A neutral In-on-Zn antisite defect (In_Zn) in Ag3Zn3In (P63/m) (calculated in a cell of 28 atoms) was studied in HISS, where its density of states within about 0.4 eV of the Fermi level equals 0.196 states/eV per atom.
Within GGA-PBEsol, Hf2Sn (I4/mmm) is found to have a density of states within about 0.2 eV of the Fermi level of 0.504 states/eV per atom and a mean Fermi velocity of 3.319 10⁵ m/s.
Within r²SCAN, Ba4Hg2As3P (Cm) is found to have a hole mass (harmonic mean over directions) of 0.270 m_e and an energy of mixing from Ba2HgAs2 and Ba2HgP2 in the Cmc21 structure of -1.323 meV/atom.
Within r2SCAN+rVV10, Nb substituting for Se (site 1 of 2) in beta-SeO2 (Pmc21) (1 in 8) is found to have a net spin moment of the cell of 1 μB.
Within MS1, a Hg dopant on an In site (Hg_In) in Ti3Ir4In (P4/mmm) (1 of 4 replaced) is found to have a density of states within about 0.4 eV of the Fermi level of 0.513 states/eV per atom.
Within LDA+SOC, URuB4 (Cmmm) is found to have a density of states within about 0.4 eV of the Fermi level of 0.878 states/eV per atom.
TiTa2V3C3 (P3m1) was studied in PET-MAD-S 1.6 (machine-learned potential), where its shear modulus (Hill average) equals 73.75 GPa, its Young's modulus (Hill average) equals 197.5 GPa, its elastic constant C11 equals 401.1 GPa, its elastic constant C12 equals 93.23 GPa, its elastic constant C13 equals 107.5 GPa and its elastic constant C33 equals 417.6 GPa.
haydeeite (MgH6Cu3O6Cl2) was studied in HSE (remark: doubtful), where its calculated widest gap near the Fermi level equals 3.803 eV.
a (100)-oriented CoVO4 surface (C2/m) (d_slab = 11.0 Å) was studied in LDA (remark: doubtful: the gap is so narrow that the bands may be crossed or inverted), where its calculated smallest direct gap equals 0.269 eV.
Within BEEF-vdW, ScZrSnC (P-6m2) (remark: doubtful: it includes the strain energy of another functional's geometry) is found to have a formation energy of -0.77 eV/atom.
TaRuRh2 (Cmcm) was studied in r²SCAN, where its mean distance from Ru to its 12 nearest neighbours equals 2.730 Å.
Within MACE-MPA-0 (machine-learned potential), a (110)-oriented InNiBi surface (F-43m) (d_slab = 9.0 Å) is found to have a surface energy of 0.52 J/m2.
A neutral I vacancy (V_I) in CsCaI3 (cesium calcium iodide) (R-3c) (calculated in a cell of 30 atoms) was studied in r²SCAN, where its net spin moment of the cell equals 1 μB and its largest spin moment on one atom equals 0.089 μB.
a (10-10)-oriented Y3Rh2Au3 surface (P-62m) (d_slab = 6.2 Å) was studied in r²SCAN, where its mean distance to the nearest neighbour equals 2.788 Å, its distance between the film's outermost nuclei equals 4.637 Å and its shortest distance between two atoms equals 2.764 Å.
Neutral interstitial O (O_i) in BaCrSeO6 (C2) (27-atom supercell, referenced to the pure elements) was studied in HSE (remark: doubtful: it includes the strain energy of another functional's geometry), where its formation energy equals 1.06 eV.
Within r2SCAN+rVV10, an In dopant on a Cd site (In_Cd) (site 1 of 2) in Mg2BeCdS4 (R3m) (1 of 6 replaced) is found to have a net spin moment of the cell of 1 μB and a largest spin moment on one atom of 0.228 μB.
The (110) surface of CaIn2SnBi2 (Pmc21) (8.5 Å film) was studied in GGA-PBEsol, where its density of states within about 0.2 eV of the Fermi level equals 0.189 states/eV per atom.
A (110) slab of Pt8Pd (approx. thickness: 12 Å, orientation: {100} (parent cubic basis), substitution: Ni for outermost Pt) was studied in HSE, where its magnetic moment equals 0.61 μB/atom.
MgMn2O4 (magnesium manganite) (Fddd) was studied in optB88-vdW+U, where its largest spin moment on one atom equals 3.789 μB.
Y2Se3 (yttrium(III) selenide) (R-3c) was studied in r2SCAN+rVV10 (remark: doubtful: it includes the strain energy of another functional's geometry), where its formation energy equals -2.18 eV/atom.
Within optB88-vdW, a Ga dopant on a Sn site (Ga_Sn) (4-fold site) in La2Cu4AlSn3 (C222) (1 of 9 replaced) (remark: doubtful: it includes the strain energy of another functional's geometry) is found to have a substitution energy of -0.07 eV.
Within PBEsol+D3, CsRbLi2Cd2Te4 (C222) is found to have a hole mass (harmonic mean over directions) of 0.353 m_e, a shear modulus (Hill average) of 13.29 GPa, a Young's modulus (Hill average) of 33.46 GPa, a highest zone-centre vibration of the computed cell of 315.7 cm⁻¹, a Poisson's ratio (Hill average) of 0.259 and a longitudinal speed of sound in a polycrystal of 2.816 km/s.
Within r²SCAN, NiAsS (nickel arsenic sulfide) (Pca21) is found to have a lattice constant a of 5.677 Å, a lattice constant b of 5.677 Å, a lattice constant c of 5.666 Å, a density of 6.026 g/cm³, a mean distance to the nearest neighbour of 2.312 Å and a shortest distance between two atoms of 2.304 Å. As measured, NiAsS (gersdorffite) has a density of 5.82 g/cm³.
A neutral S-on-Br antisite defect (S_Br) in a sheet of ZrSHBr (48-atom supercell, referenced to the pure elements) was studied in r²SCAN, where its formation energy equals 1.26 eV.
Within r²SCAN, TiRu6Al5 (Cmmm) is found to have a volume of 13.5 Å³/atom.
A neutral Ga-on-Hf antisite defect (Ga_Hf) (4-fold site) in Hf6ZnGa2 (P-62m) (27-atom supercell, referenced to the pure elements) was studied in r²SCAN, where its formation energy equals -0.31 eV.
Within HSE, a (11-20)-oriented TiRhZn surface (P-3m1) (d_slab = 8.7 Å) (remark: doubtful: it includes the strain energy of another functional's geometry) is found to have a surface energy of 1.74 J/m2.
Within HSE, a (0001)-oriented AuAl surface (P63/mcm) (d_slab = 7.1 Å) is found to have a calculated band gap of 0.00 eV. Experimentally, bulk AuAl (monoclinic B31, P21/m) has a band gap of 0 eV (metallic, no gap).
a (311)-oriented L12 TiCo3 surface (Pm-3m) (d_slab = 4.3 Å) was studied in r²SCAN (remark: doubtful), where its mean distance to the nearest neighbour equals 2.341 Å, its distance between the film's outermost nuclei equals 3.203 Å and its shortest distance between two atoms equals 2.278 Å.
A neutral In vacancy (V_In) (site 1 of 2) in AgCuIn4 (Cccm) (36-atom supercell, referenced to the pure elements) was studied in r2SCAN+SOC (remark: doubtful: it includes the strain energy of another functional's geometry), where its formation energy equals 0.69 eV.
CsTlTe (P3m1) was studied in r2SCAN+SOC, where its electron effective mass equals 0.81 m_e.
Within WC, PdPtCo2Ge2 (P4mm) is found to have a density of states within about 0.4 eV of the Fermi level of 0.990 states/eV per atom, a spin polarisation near the Fermi level of -44.55 % and a largest spin moment on one atom of 0.555 μB.